Computed values

Within Boltzmann equation in r2SCAN+rVV10, kyanite (Al2SiO5) is found to have an off-diagonal share of the lattice thermal conductivity at 300 K from r2SCAN Boltzmann transport of 3.17 %, a ratio of κL in the most conductive direction to that in the least conductive at 300 K (Boltzmann transport, r²SCAN) of 1.24, a 300 K lattice thermal conductivity (LTC) in the lowest-κ direction from r2SCAN Boltzmann transport calculations of 23.53 W/(m K), a mean relative spectral width of the phonon modes at 300 K from Boltzmann transport theory at the r²SCAN level of 0.72 %, a κl,avg (300 K, phonon BTE, r2SCAN) of 25.60 W/(m K) and an average lattice thermal conductivity at 300 K for a grain size of 20 nm (r2SCAN+rVV10) of 6.99 W/(m K). Experimentally, Al2SiO5 (P-1) has a thermal conductivity of 14.2 W/(m K) (kyanite, polycrystal, 298 K). W3MoS8 (P-6m2) was studied in r2SCAN+rVV10, where its volume equals 18.1 A^3/atom.